* TaW7 (Immm): PET-MAD-S 1.6 (machine-learned potential) mean atomic volume 16 A^3/atom